Computed values

r2SCAN ΔSCF on r2SCAN+rVV10 geometries run on a-HfO2 functionalized with OH at 6.7 groups/nm², O atom (bonded to C and Si, and to Hf of the surface) of intact adsorbed SiMe3(OMe), at a coverage of 0.84/nm² (remark: not checked against measurements; one small patch, and a learned potential made the glass) finished: core-level O 1s binding-energy shift (relative to O bonded to C and Si in gaseous SiMe3(OMe)) = -0.23 eV, initial-state part of the O 1s shift (relative to O bonded to C and Si in gaseous SiMe3(OMe)) = 1.21 eV, final-state (screening) part of the O 1s shift (relative to O bonded to C and Si in gaseous SiMe3(OMe)) = -1.44 eV